Computed values

When FrK2NbO4 (I-42m, #121) is calculated with DFT (LDA) (remark: doubtful: it includes the strain energy of another functional's geometry), the enthalpy of formation is -2.36 eV/atom. When Tl2ReBr6 (C2/m, #12) is calculated with r²SCAN+rVV10 (remark: not the ground state), the enthalpy of formation is -0.90 eV/atom. When In6Ga4As3P5Sb2 (Cm, #8) is calculated with SevenNet-l3i5+D3(BJ) (machine-learned potential), the enthalpy of formation is -0.16 eV/atom. We ran DFT-PBEsol on Sc2NO (C2/c, #15) and found that its enthalpy of formation is -2.68 eV/atom. When TaMo5Mn2Ru4 (I4mm, #107) is calculated with MACE-MPA-0 (machine-learned potential), the enthalpy of formation is 0.05 eV/atom. We ran PET-MAD-S 1.6 (machine-learned potential) on Y6Cu4AgAu (I4/mmm, #139) and found that its enthalpy of formation is -0.36 eV/atom. We ran SevenNet-0 (machine-learned potential) on KNa2AsO4 (I-42m, #121) and found that its enthalpy of formation is -1.75 eV/atom. We ran vdW-DF2 on Sc4TiSb5 (I4/mmm, #139) (remark: doubtful: it includes the strain energy of another functional's geometry) and found that its enthalpy of formation is -0.69 eV/atom. When VPt12Zn3 (P4/mmm, #123) is calculated with N12, the enthalpy of formation is -0.39 eV/atom. When FeCoNi4 (Pmm2, #25) is calculated with PET-OMat-S (machine-learned potential), the enthalpy of formation is -0.03 eV/atom. When HgZn3SSe3 (Cm, #8) is calculated with r²SCAN+SOC (remark: doubtful: it includes the strain energy of another functional's geometry), the enthalpy of formation is -0.71 eV/atom. When Sr2Ag2TeSBr2 (Imma, #74) is calculated with hybrid DFT (HSE06), the enthalpy of formation is -1.33 eV/atom. When Mg8N4HF3 (R-3m, #166) is calculated with DFT (r2SCAN), the enthalpy of formation is -1.63 eV/atom. We ran hybrid DFT (HSE06) on V3Cr6Mo3Ge4 (P1) (remark: doubtful: it includes the strain energy of another functional's geometry) and found that its enthalpy of formation is 0.17 eV/atom. When YAuAgAl (F-43m) is calculated with DFT (r2SCAN), the enthalpy of formation is -0.57 eV/atom. We ran r²SCAN+SOC on La3Cu (Imm2, #44) (remark: doubtful: it includes the strain energy of another functional's geometry) and found that its enthalpy of formation is -0.03 eV/atom.